{"compound": "amorphous InGaZnO4", "system": "O atom (bonded to 2 In, 1 Ga and 1 Zn; 3.20 Å from the defect) at an O vacancy (charge 0; the missing O was bonded to 1 In, 1 Ga and 2 Zn; nearest metals Ga at 1.5 Å, Zn at 1.7 Å, In at 2.3 Å, Zn at 2.6 Å and Zn at 3.3 Å)", "method": "r2SCAN", "remark": "not checked against measurements; a learned potential made the glass; with the core hole its sign may differ", "initial-state O 1s binding-energy shift (relative to its element's mean in the defect-free film) [eV]": 0.79, "initial-state O 1s binding-energy shift (relative to the same atom without the defect) [eV]": 0.04}
{"compound": "amorphous Ga-Zn oxide (Ga:Zn = 2:1)", "system": "O atom (bonded to 3 Ga; 2.67 Å from the defect) at an O vacancy holding one H (charge -1; as H on metal; the missing O was bonded to 2 Ga and 2 Zn; nearest metals Ga at 1.1 Å, Ga at 1.7 Å, Zn at 2.5 Å, Ga at 3.2 Å and Zn at 3.4 Å)", "method": "r2SCAN", "remark": "not checked against measurements; a learned potential made the glass; metals trap two of the electrons, and in HSE06 such forms are almost never as stable as charge +1; includes a lasting rearrangement of the glass; without the cell's charged background, about 0.2 eV higher per unit of positive charge; with the core hole its sign may differ", "initial-state O 1s binding-energy shift (relative to its element's mean in the defect-free film) [eV]": 0.46, "initial-state O 1s binding-energy shift (relative to the same atom without the defect) [eV]": 0.02}
{"compound": "amorphous indium gallium zinc oxide with an atomic ratio of In:Ga:Zn = 3:1:2", "system": "O atom (bonded to 1 Ga and 3 Zn; 2.72 Å from the defect) at interstitial H (charge -1; as H on metal; nearest metals In at 1.7 Å, Zn at 2.4 Å, Zn at 2.4 Å, Zn at 2.5 Å and In at 2.8 Å)", "method": "r2SCAN", "remark": "not checked against measurements; a learned potential made the glass; usually not the lowest form at this charge; without the cell's charged background, about 0.2 eV higher per unit of positive charge; with the core hole its sign may differ", "initial-state O 1s binding-energy shift (relative to its element's mean in the defect-free film) [eV]": -0.08, "initial-state O 1s binding-energy shift (relative to the same atom without the defect) [eV]": -0.02}
{"compound": "amorphous oxide of In and Zn in the atomic ratio 1:1", "system": "O atom (bonded to 1 In and 3 Zn; 2.78 Å from the defect) at interstitial H (charge -1; as a hydroxyl; nearest metals Zn at 2.4 Å, Zn at 2.5 Å, In at 2.5 Å, In at 2.6 Å and In at 2.7 Å)", "method": "r2SCAN", "remark": "not checked against measurements; a learned potential made the glass; it may ionize in a larger cell; metals trap two of the electrons, and in HSE06 such forms are almost never as stable as charge +1; includes a lasting rearrangement of the glass; without the cell's charged background, about 0.2 eV higher per unit of positive charge; with the core hole its sign may differ", "initial-state O 1s binding-energy shift (relative to its element's mean in the defect-free film) [eV]": 0.20, "initial-state O 1s binding-energy shift (relative to the same atom without the defect) [eV]": -0.13}
{"compound": "amorphous oxide of Ga and Zn in the atomic ratio 1:5", "system": "O atom (of a hydroxyl; neighbours Ga at 1.89 Å (which has 4 O), Zn at 1.96 Å (4 O); H at 0.988 Å; 0.99 Å from the defect) at interstitial H (charge +1; as a hydroxyl; nearest metals Ga at 2.3 Å, Zn at 2.6 Å, Ga at 2.7 Å, Zn at 2.9 Å and Zn at 3.1 Å)", "method": "r2SCAN", "remark": "not checked against measurements; a learned potential made the glass; without the cell's charged background, about 0.2 eV higher per unit of positive charge; with the core hole its sign may differ", "initial-state O 1s binding-energy shift (relative to its element's mean in the defect-free film) [eV]": 0.27, "initial-state O 1s binding-energy shift (relative to the same atom without the defect) [eV]": 0.72}
{"compound": "amorphous indium gallium zinc oxide with an atomic ratio of In:Ga:Zn = 5:1:3", "system": "O atom (bonded to 2 In and 3 Zn; 2.93 Å from the defect) at an O vacancy holding two H (charge +2; as one H on metal and a hydroxyl; the missing O was bonded to 3 In and 1 Zn; nearest metals In at 2.0 Å, In at 2.5 Å, In at 2.6 Å, Zn at 2.6 Å and In at 3.6 Å)", "method": "r2SCAN", "remark": "not checked against measurements; a learned potential made the glass; without the cell's charged background, about 0.2 eV higher per unit of positive charge; with the core hole its sign may differ", "initial-state O 1s binding-energy shift (relative to its element's mean in the defect-free film) [eV]": 0.18, "initial-state O 1s binding-energy shift (relative to the same atom without the defect) [eV]": 0.41}
{"compound": "amorphous indium gallium zinc oxide with an atomic ratio of In:Ga:Zn = 2:1:1", "system": "O atom (bonded to 2 In and 1 Zn; 3.59 Å from the defect) at interstitial H (charge +1; as a hydroxyl; nearest metals Zn at 2.3 Å, Ga at 2.4 Å, Zn at 2.9 Å, Zn at 3.0 Å and In at 3.0 Å)", "method": "r2SCAN", "remark": "not checked against measurements; a learned potential made the glass; the structure isn't a minimum in HSE06; without the cell's charged background, about 0.2 eV higher per unit of positive charge; with the core hole its sign may differ", "initial-state O 1s binding-energy shift (relative to its element's mean in the defect-free film) [eV]": -0.46, "initial-state O 1s binding-energy shift (relative to the same atom without the defect) [eV]": 0.02}
{"compound": "amorphous indium gallium zinc oxide with an atomic ratio of In:Ga:Zn = 4:2:3", "system": "O atom (neighbours Ga at 1.83 Å (which has 4 O), Ga at 1.93 Å (4 O), In at 2.20 Å (5 O); 3.68 Å from the defect) at interstitial H (charge -1; as H on metal; nearest metals Ga at 1.8 Å, In at 1.8 Å, Zn at 2.5 Å, In at 2.8 Å and Ga at 2.8 Å)", "method": "r2SCAN", "remark": "not checked against measurements; a learned potential made the glass; usually not the lowest form at this charge; without the cell's charged background, about 0.2 eV higher per unit of positive charge; with the core hole its sign may differ", "initial-state O 1s binding-energy shift (relative to its element's mean in the defect-free film) [eV]": 0.18, "initial-state O 1s binding-energy shift (relative to the same atom without the defect) [eV]": -0.45}